Computed values

With rVV10, we obtain for ordered WTiS3.5Se0.5 [No. 156] an average volume per atom of 19 Å³ per atom.
Calculations on ordered K0.5Li0.5BeAs [No. 164] with PBEsol yield a bulk elastic modulus of 40 GPa.